Simulation summary

Task: estimate the optB88-vdW//rev-vdW-DF2 result for Cl-precovered (10.3 atoms/nm²), Si-terminated C54-TiSi2(111) with adsorbed SiH4 (supercell area of 1.36 nm²) (remark: the layer has a lower arrangement that the search missed; may include a further rebuilding of the surface; a rough estimate, and no saddle; the path's top lies elsewhere).
Answer: E_pen through the adlayer (relative to the gas phase) 0.45 eV